DFT results

Task: estimate the GGA-PBE result for a neutral Zn vacancy (site 4 of 4) in MgZn4O5 in Cm (30-atom cell).
Answer: net spin moment of the cell 1.999 μB and largest spin moment on one atom 0.251 μB

Task: estimate the r2SCAN+D3(BJ) result for a neutral vacant bromine site (Va(Br)) (next to 1 Ge) in Cs2Ge2Br3I3 in Cm, monoclinic (30-atom cell) (remark: doubtful: the moment doesn't fit the electron count, so bands are partly filled on this k-mesh).
Answer: net spin moment of the cell 0.823 μB and largest spin moment on one atom 0.091 μB

Q: What does vdW-DF give for S substituting for P (site 1 of 2) in Ga2PSb in R3m (25% S) (remark: doubtful)?
A: The net spin moment of the cell is 0.100 μB and the largest spin moment on one atom is 0.048 μB.

Task: estimate the r2SCAN meta-GGA result for lanthanum substituting for tantalum (La(Ta)) in tantalum nickel sulfide in Cmcm, orthorhombic (25% La) (remark: doubtful: the moment doesn't fit the electron count, so bands are partly filled on this k-mesh).
Answer: net spin moment of the cell 0.638 μB and largest spin moment on one atom 0.305 μB

Q: What does GGA-PBE give for bismuth substituting for tellurium (Bi(Te)) (site 1 of 4) in ordered CdS0.2Te0.8 in Cm, monoclinic (1 in 12) (remark: doubtful: the moment doesn't fit the electron count, so bands are partly filled on this k-mesh)?
A: The net spin moment of the cell is 0.558 μB and the largest spin moment on one atom is 0.129 μB.

Q: What does PBE+D4 give for a neutral gallium-on-selenium antisite defect (Ga(Se)) (site 1 of 2) in γ-gallium selenide in R3m, rhombohedral (52-atom cell) (remark: doubtful: the moment doesn't fit the electron count, so bands are partly filled on this k-mesh)?
A: The net spin moment of the cell is 0.834 μB and the largest spin moment on one atom is 0.070 μB.

Q: What does revPBE give for the neutral hydrogen interstitial (H(i)) in ordered Ge1.5Si1.5N4 in P31c, trigonal (28-atom cell) (remark: doubtful)?
A: The net spin moment of the cell is 0.244 μB and the largest spin moment on one atom is 0.007 μB.

Task: estimate the PBE+U result for vanadium substituting for titanium in anatase (titanium dioxide) (under +0.75% of biaxial strain in the (001) plane, 25% V).
Answer: net spin moment of the cell 1 μB and largest spin moment on one atom 0.962 μB

Task: estimate the AM05 result for lanthanum substituting for hafnium (La(Hf)) in t-hafnium oxide (1 in 8).
Answer: net spin moment of the cell 1 μB and largest spin moment on one atom 0.094 μB

Q: What does PBE+D3(BJ) give for a neutral vacant germanium site (Va(Ge)) (site 1 of 2) in GeSi2N4 in Pm, monoclinic (28-atom cell)?
A: The net spin moment of the cell is 4 μB and the largest spin moment on one atom is 0.662 μB.

Task: estimate the r2SCAN meta-GGA result for phosphorus substituting for carbon (P(C)) (next to 1 Si and 3 Ti) in TiSiC2 in R3m, rhombohedral (1 in 14) (remark: doubtful).
Answer: net spin moment of the cell 0.481 μB and largest spin moment on one atom 0.060 μB

Task: estimate the HSE06 hybrid DFT result for Ti substituting for Al in GaAlAsSb in P3m1 (1 in 9).
Answer: net spin moment of the cell 1 μB and largest spin moment on one atom 0.045 μB